Crystal; System; Method; Remark; ¹⁷O QCC (C_Q) [MHz]
amorphous InGaZnO4; "O atom (bonded to 2 In, 1 Ga and 1 Zn; 3.86 Å from the defect) at an O vacancy (charge +2; the missing O was bonded to 1 In and 3 Zn; nearest metals Zn at 2.0 Å, Zn at 2.1 Å, In at 2.3 Å, Zn at 2.6 Å and In at 3.2 Å)"; HSE06 on r2SCAN geometries; "such values missed their lab check; a learned potential made the glass"; 1.58